{"formula": "Ti2Nb4CN5", "sg": "P3m1, #156", "xc": "DFT-PBEsol", "net spin moment [μ_B/atom]": 0.05}
{"formula": "KBaV2O6", "sg": "Fm-3m", "case": "on the lattice of KBaTa2O6", "xc": "DFT-r2SCAN", "net spin moment [μ_B/atom]": 0.10}